We ran r2SCAN on neutral Sc on the Hf site in ScHfZr$_{2}$ (space group P4/mmm, #123) (cell size N$_{atoms}$ = 32) and found that its electronic DOS in a window of about ±0.4 eV centered on the Fermi energy is 1.339 states/eV per atom.
We ran HSEsol on a neutral Al-site vacancy (next to 3 As and 3 P) in GaAl$_{6}$P$_{3}$As$_{4}$ (space group P$\bar{1}$, #2) (cell size N$_{atoms}$ = 28) and found that its electronic DOS in a window of about ±0.4 eV centered on the Fermi energy is 0.349 states/eV per atom.
When a neutral W-site vacancy (6-fold site) in Nb$_{2}$WAlC$_{2}$ (space group P3m1, #156) (cell size N$_{atoms}$ = 48) is calculated with HSE06, the electronic DOS in a window of about ±0.4 eV centered on the Fermi energy is 0.276 states/eV per atom.
When a Fe dopant on a Ge site in inverse Heusler Mn$_{2}$CoGe (substituted fraction x = 1/8) is calculated with PBEsol (remark: doubtful: the average over energy may be far from the value at the Fermi level itself, and can even change the other way), the electronic DOS in a window of about ±0.4 eV centered on the Fermi energy is 0.794 states/eV per atom and the spin polarisation near the Fermi level is 52.09 %.
When CoIrSi4 (space group P4/mmm) is calculated with BLYP, the electronic DOS in a window of about ±0.4 eV centered on the Fermi energy is 0.333 states/eV per atom.
When a Cd dopant on an Au site in AuAg (space group P$\bar{6}$m2, #187) (12.5% Cd substitution) is calculated with rSCAN, the electronic DOS in a window of about ±0.4 eV centered on the Fermi energy is 0.262 states/eV per atom.
We ran r²SCAN+SOC on Pd7SiAl8 (space group Fd-3m) (far pair) and found that its electronic DOS in a window of about ±0.4 eV centered on the Fermi energy is 0.255 states/eV per atom.
We ran r2SCAN on a Cd dopant on a Mg site in Mg$_{2}$TaPt$_{3}$ (space group P4/mmm, #123) (substituted fraction x = 1/8) and found that its electronic DOS in a window of about ±0.4 eV centered on the Fermi energy is 0.406 states/eV per atom.
When neutral Fe on the vanadium site (site 1 of 2) in V$_{2}$FeGa (space group Ama2, #40) (cell size N$_{atoms}$ = 32) is calculated with r2SCAN, the electronic DOS in a window of about ±0.4 eV centered on the Fermi energy is 0.725 states/eV per atom.
We ran SCAN+rVV10 on TiHf$_{2}$NbC$_{4}$ (space group P2/m, #10) and found that its electronic DOS in a window of about ±0.4 eV centered on the Fermi energy is 0.227 states/eV per atom.
When ZrSn$_{3}$Te$_{8}$ (space group P2/m, #10) is calculated with HSE06+D3(BJ), the electronic DOS in a window of about ±0.4 eV centered on the Fermi energy is 0.401 states/eV per atom.
When Sc substituting for Zr in ZrGaAl2 (space group P4/mmm) (1 in 8) is calculated with rSCAN, the electronic DOS in a window of about ±0.4 eV centered on the Fermi energy is 0.401 states/eV per atom.
When a neutral Ba-site vacancy in BaFe$_{2}$C$_{2}$ (space group I4/mmm, #139) (cell size N$_{atoms}$ = 25) is calculated with SG4, the electronic DOS in a window of about ±0.4 eV centered on the Fermi energy is 0.705 states/eV per atom.
When KLaYMnO$_{5}$ (space group Imm2, #44) is calculated with r2SCAN, the electronic DOS in a window of about ±0.4 eV centered on the Fermi energy is 0.172 states/eV per atom, the spin polarisation near the Fermi level is 100 % and the maximum atom-resolved spin moment is 3.497 μ_B.
When MnRu$_{3}$Ir$_{2}$ (space group P2/m, #10) is calculated with r2SCAN, the electronic DOS in a window of about ±0.4 eV centered on the Fermi energy is 0.875 states/eV per atom, the spin polarisation near the Fermi level is 10.74 % and the maximum atom-resolved spin moment is 3.154 μ_B.
When Pd$_{6}$BiAs (space group C2/m, #12) is calculated with BLYP, the electronic DOS in a window of about ±0.4 eV centered on the Fermi energy is 0.609 states/eV per atom.
We ran HISS on CaV2Ga4 (space group I4/mmm) and found that its electronic DOS in a window of about ±0.4 eV centered on the Fermi energy is 0.322 states/eV per atom.
When neutral vanadium on the Mn site in V$_{5}$MnSi$_{2}$ (space group P$\bar{4}$m2, #115) (cell size N$_{atoms}$ = 32) is calculated with HSE06, the electronic DOS in a window of about ±0.4 eV centered on the Fermi energy is 0.632 states/eV per atom.
We ran PBEsol on a Ta dopant on a Ni site in Ni$_{3}$C (space group R$\bar{3}$c, #167) (4.17% Ta substitution) and found that its electronic DOS in a window of about ±0.4 eV centered on the Fermi energy is 0.599 states/eV per atom.
When a Nb dopant on a Ti site (site 1 of 5) in Ti$_{5}$Ta$_{3}$N$_{4}$ (space group P4mm, #99) (substituted fraction x = 1/20) is calculated with r2SCAN, the electronic DOS in a window of about ±0.4 eV centered on the Fermi energy is 0.635 states/eV per atom.
We ran HSEsol on O substituting for N (site 1 of 3) in Ta2Nb4CN5 (space group P-6m2) (1 in 20) and found that its electronic DOS in a window of about ±0.4 eV centered on the Fermi energy is 0.174 states/eV per atom.
When Zr substituting for Ti in TiCo2Ga (space group Fm-3m) (1 in 8) is calculated with r2SCAN, the electronic DOS in a window of about ±0.4 eV centered on the Fermi energy is 0.416 states/eV per atom, the spin polarisation near the Fermi level is 57.11 %, the cell spin magnetic moment is 8.178 μ_B and the maximum atom-resolved spin moment is 0.818 μ_B.
When a neutral Co-site vacancy in Mn$_{3}$Co$_{8}$Si$_{5}$ (space group Pm$\bar{3}$m, #221) (cell size N$_{atoms}$ = 32) is calculated with PBEsol, the electronic DOS in a window of about ±0.4 eV centered on the Fermi energy is 0.377 states/eV per atom, the spin polarisation near the Fermi level is 44.87 %, the cell spin magnetic moment is 31 μ_B and the maximum atom-resolved spin moment is 3.065 μ_B.
We ran rev-vdW-DF2 on Ti$_{2}$AsPSe$_{8}$ (space group C2/m, #12) and found that its electronic DOS in a window of about ±0.4 eV centered on the Fermi energy is 0.426 states/eV per atom and its mixing energy relative to TiAsSe$_{4}$ and TiPSe$_{4}$ in the P2/m structure is 2.259 meV atom⁻¹.